First-principles data

When InAu5Sc4 [P4/mmm] is calculated with r2SCAN, the D(EF) is 0.54 per eV per atom. When La5SbTe4 [I4/mmm] is calculated with r2SCAN+rVV10, the imaginary part of the dielectric constant due to interband transitions at 3 eV is 4.3 and the imaginary part of the dielectric constant due to interband transitions at 5 eV is 9.6.